DFT results

HSE06 gives a neutral Ni vacancy in HfPtNi4 (No. 216) (24-atom host supercell, chemical potentials taken from the elemental phases) (remark: doubtful: it includes the strain energy of another functional's geometry) a formation energy E_f of 1.3 eV.

LDA gives a neutral Ca vacancy (site 1 of 2) in Ca3MgIn12 (No. 123) (32-atom host supercell, chemical potentials taken from the elemental phases) (remark: doubtful: it includes the strain energy of another functional's geometry) a formation energy E_f of 2.3 eV.

mBEEF predicts that a neutral In vacancy (6-fold site) in SnGeIn4Se8 (No. 160) (28-atom host supercell, chemical potentials taken from the elemental phases) (remark: doubtful: it includes the strain energy of another functional's geometry) has a formation energy E_f of 1.0 eV.

mBEEF gives a neutral O vacancy in K2TaSnO6 (No. 225) (30-atom host supercell, chemical potentials taken from the elemental phases) (remark: doubtful: it includes the strain energy of another functional's geometry) a formation energy E_f of -0.2 eV.

MACE-MPA-0+D3(BJ) (machine-learned potential) gives a neutral O interstitial defect in Ga6NP5 (No. 21) (24-atom host supercell, chemical potentials taken from the elemental phases) a formation energy E_f of -1.4 eV.

PET-OMat-S (machine-learned potential) gives a neutral N vacancy in Sr6AuN (No. 12) (32-atom host supercell, chemical potentials taken from the elemental phases) a formation energy E_f of 1.5 eV.

HSE06 gives a neutral native Mg interstitial in MgNiSi (No. 129) (48-atom host supercell, chemical potentials taken from the elemental phases) (remark: doubtful: it includes the strain energy of another functional's geometry) a formation energy E_f of 0.8 eV.

BEEF-vdW gives a neutral Se vacancy (next to 2 Hf and 1 Ta) in HfTaSnSe6 (Cm) (27-atom cell, from the pure elements) (remark: doubtful: it includes the strain energy of another functional's geometry) a formation energy E_f of 1.9 eV.

r²SCAN predicts that a neutral Co vacancy in Ti2WCo (P4/mmm) (32-atom cell, from the pure elements) has a formation energy E_f of 2.3 eV.

HSE06 gives a neutral Hf vacancy (12-fold site) in Hf3PTe3 (No. 11) (28-atom host supercell, chemical potentials taken from the elemental phases) (remark: doubtful: it includes the strain energy of another functional's geometry) a formation energy E_f of 3.1 eV.

HSE06 predicts that a neutral Hf vacancy in HfZrNi4 (F-43m) (24-atom cell, from the pure elements) (remark: doubtful: it includes the strain energy of another functional's geometry) has a formation energy E_f of 0.1 eV.

OFR2 gives a neutral Lu vacancy (17-fold site) in Lu5Si3O (Fmmm) (36-atom cell, from the pure elements) (remark: doubtful: it includes the strain energy of another functional's geometry) a formation energy E_f of 2.3 eV.